Computed values

## Zn2SnSiP4 (C2)
M06-SX results
calculated energy gap: 2.2 eV

## triclinic LuSc2CuO6 (P-1)
hybrid DFT (HSE06) results
calculated energy gap: 2.0 eV

## ZnGeN2 (R3m)
hybrid DFT (HSE06) results
calculated energy gap: 0.5 eV
experiment: ZnGeN2 (orthorhombic, Pna21): band gap = 3.3 eV

## La2Pd6Al, (10-10) slab, ~10 Å thick, indexed on the ordered crystal's axes
hybrid DFT (HSE06) results
calculated energy gap: 0.0 eV

## AuSn4, (010) slab, thickness ≈ 12 Å, Sb substituted for the outermost Sn
HISS results
calculated energy gap: 0.0 eV

## CsAgTeS3 (P21/c), (001) surface, 12.2 Å film
HISS+SOC results
calculated energy gap: 0.5 eV
experiment: bulk CsAgTeS3 (β-KAgTeS3 type): band gap = 2.4 eV

## monoclinic ordered Sr0.2Ca0.8O (C2/m)
hybrid DFT (HSE06) results
calculated energy gap: 5.2 eV

## SrAl, (10-10) film, about 12 Å thick, with Zn for the outermost Al
hybrid DFT (HSE06) results
calculated energy gap: 0.0 eV

## CdZn2S3 (Cc), (010) surface, 17.6 Å film
hybrid DFT (HSE06) results
calculated energy gap: 3.0 eV

## orthorhombic ScAgTe2O8 (Cmmm), (010) facet, film thickness 7.1 Å
hybrid DFT (HSE06) results
calculated energy gap: 1.1 eV

## tetragonal BeCd2HgTe4 (I-42m)
DFT (r2SCAN) results
calculated energy gap: 1.1 eV

## Pd2Ni2Zn3 (R-3m), (10-11) surface, 7.0 Å film
r2SCAN+rVV10 results
calculated energy gap: 0.0 eV

## tetragonal YTi2Ir2 (I4/mmm), (100) facet, film thickness 4.2 Å
DFT (LDA) results
calculated energy gap: 0.0 eV

## cubic ZnPb3Se4 (Pm-3m)
DFT (PBEsol) results
calculated energy gap: 0.0 eV

## triclinic CsVS3 (P-1), (100) facet, film thickness 10.3 Å
hybrid DFT (HSE06) results
calculated energy gap: 0.2 eV

## Ta2VN3 (R32)
TM results
calculated energy gap: 0.0 eV

## monoclinic Ti2Fe3Pt4 (C2/m)
hybrid DFT (HSE06) results
calculated energy gap: 0.0 eV

## tetragonal TaRhNiCu (I-4m2), (100) facet, film thickness 7.6 Å
DFT (PBEsol) results
calculated energy gap: 0.0 eV

## tetragonal EuCoGe3 (I4mm), (100) facet, film thickness 8.5 Å
DFT (PBEsol) results
calculated energy gap: 0.0 eV

## Cr3W3B8 (P-1)
DFT (r2SCAN) results
calculated energy gap: 0.0 eV

## La2RhPtP2 (P-6m2), (11-20) surface, 8.3 Å film
DFT (PBEsol) results
calculated energy gap: 0.0 eV

## monoclinic Sc8Au6InSn (C2/m)
DFT (PBEsol) results
calculated energy gap: 0.0 eV

## InAl3P4 (Cm), (010) surface, 3.9 Å film
GW (G₀W₀@PBEsol) results
calculated energy gap: 3.7 eV

## rhombohedral CoNiCu3 (R3m), (11-20) facet, film thickness 6.2 Å
hybrid DFT (HSE06) results
calculated energy gap: 0.0 eV